Simulation summary

Formula & Theory & Remark & ΔE of reaction with adsorbates at infinite separation [eV] \\
\hline
reaction CHC* + O* → C2* + OH* on the Mo(110) surface & rev-vdW-DF2 & not checked against measurements & 0.97 \\